Simulation summary

Compound; Symmetry; Case; Method; Mean outward shift of the defect site's first shell of neighbours [Å]; Largest shift of a host atom [Å]
cubic RuRh₃; Pm-3m, #221; neutral missing Rh atom, 32-atom cell; r2SCAN; -0.020; 0.023
hexagonal BaAlGe; P-6m2, #187; neutral antisite Ge on the Al sublattice, 24-atom cell; PBEsol; 0.036; 0.061